Simulation summary

transition-state theory on optB88-vdW//r2SCAN+rVV10 predicts that the reaction MoOCl4 → MoOCl3* + Cl* on bare TiN(100) surface (surface cell area 1.16 nm², p = 10 Pa) (remark: r2SCAN+rVV10 missed its lab check on sticking probabilities; other bonds change too) has a decadic logarithm of the reverse reaction rate constant, k in s⁻¹, at 250 °C of 3.9.